Calculated properties

LDA run on Zn5NiSc6 (space group Cmmm, No. 65), (010) face, 13.9 Å film (remark: doubtful: it includes the strain energy of another functional's geometry) finished: surface energy = 1.71 J/m²
HSE06 run on MgCoGe (space group P4/nmm), (100) surface, 17.3 Å film (remark: doubtful: it includes the strain energy of another functional's geometry) finished: surface energy = 1.63 J/m²
HSE06 run on ordered Zr0.25Ti0.75N (space group I4/mmm, No. 139), (100) face, 4.3 Å film (remark: doubtful: it includes the strain energy of another functional's geometry) finished: surface energy = 1.43 J/m²
PET-MAD-S 1.6 (machine-learned potential) run on Cu5Ge (space group Cmmm), (100) surface, 3.6 Å film finished: surface energy = 1.49 J/m²
r²SCAN run on InAuMgCa (space group Cmc21, No. 36), (110) face, 8.2 Å film finished: surface energy = 1.02 J/m²
LDA run on Hf2CuGa2 (space group P4/mbm), (100) surface, 9.5 Å film (remark: doubtful: it includes the strain energy of another functional's geometry) finished: surface energy = 2.30 J/m²
PBEsol run on Rh2SrAs2 (space group I4/mmm, No. 139), (101) face, 15.2 Å film finished: surface energy = 0.96 J/m²
r2SCAN+rVV10+SOC run on CuNiZr2 (space group P21/m, No. 11), (001) face, 11.9 Å film (remark: doubtful: it includes the strain energy of another functional's geometry) finished: surface energy = 2.34 J/m²